{"compound": "Fe₇Co₂Al₃", "space_group": "Immm", "method": "EAM (force field)", "incompressibility [GPa]": 140}
{"compound": "(110) Sb₂OS₂ surface", "space_group": "Cmc2₁", "system": "11.1 Å thick film", "method": "vdW-DF-cx", "valence band maximum below the vacuum level [eV]": 5.50}
{"compound": "L12 CoPt₃", "system": "Hf-on-Co substitution, substitution level 1/8", "method": "DFT-HSE06", "energy of substitution [eV]": -3.35}
{"compound": "Ta₂Ni₃Rh", "space_group": "Amm2", "method": "DFT-PBEsol", "D_calc [g/cm^3]": 13.23, "average distance from each atom to its closest neighbor [angstrom]": 2.582, "lattice constant a [angstrom]": 4.473, "cell parameter along the b axis [angstrom]": 4.487, "lattice parameter c [angstrom]": 8.015, "Rh–neighbour distance averaged over the 12 closest atoms [angstrom]": 2.720}
{"compound": "(100) Be₂SnGeP₄ surface", "space_group": "I4̄", "system": "5.3 Å thick film", "method": "vdW-DF2", "remark": "doubtful: the cells may differ in a second way, such as a distortion that only some of them made, so their differences needn't come from the stated change", "valence band maximum below the vacuum level [eV]": 5.11}
{"compound": "Ca₃CuIn₃Si₂", "space_group": "P31m", "system": "neutral Si vacancy defect, supercell size: 27 atoms, reference: pure elements", "method": "DFT-r2SCAN", "defect formation energy [eV]": 0.70}
{"compound": "CuInGa₄Se₈", "space_group": "P4̄2m", "system": "neutral H interstitial, supercell size: 28 atoms, reference: pure elements", "method": "optB88-vdW", "remark": "doubtful: it includes the strain energy of another functional's geometry", "defect formation energy [eV]": 1.20}
{"compound": "NaAgO", "space_group": "Cmme", "method": "DFT (LDA)", "theoretical largest energy gap near the Fermi level [eV]": 0.952, "theoretical HOMO-LUMO gap [eV]": 0.952}
{"compound": "Ti₂MnIr₂NiAl₂", "space_group": "P4̄m2", "method": "DFT (LDA)", "DOS near EF (about ±0.4 eV) [states/eV per atom]": 0.489}
{"compound": "HfSSe", "space_group": "Cm", "method": "vdW-DF3-opt2", "heat of formation [eV per atom]": -1.56}
{"compound": "ThOsSi₃", "space_group": "I4mm", "system": "neutral Os vacancy defect, 25 atoms/cell", "method": "DFT-r2SCAN", "DOS near EF (about ±0.4 eV) [states/eV per atom]": 0.368}
{"compound": "In₅GaTeSe₅", "space_group": "Cm", "system": "2D sheet, layer number N = 1", "method": "r2SCAN+D3(BJ)", "orientationally averaged effective hole mass (harmonic average) [m0]": 0.287}
{"compound": "HfTi₃O₈", "space_group": "Immm", "system": "F-on-O substitution (site 2 of 3), substitution level 1/32", "method": "DFT-r2SCAN", "total spin moment ms of the cell [μ_B]": 1, "maximum atom-resolved spin moment [μ_B]": 0.120}
{"compound": "(001) ZrTi₃Nb₃ surface", "space_group": "P2₁/m", "system": "14.6 Å thick film", "method": "DFT-r2SCAN", "theoretical energy band gap [eV]": 0.00}
{"compound": "Fe2Co", "space_group": "I4/mmm", "system": "neutral Fe vacancy, 27-atom cell", "method": "DFT-r2SCAN", "remark": "doubtful", "total spin moment ms of the cell [μ_B]": 63.32}
{"compound": "Zr2Pd4ZnAl", "space_group": "P-3m1", "method": "DFT-HSE06", "DOS near EF (about ±0.4 eV) [states/eV per atom]": 0.480}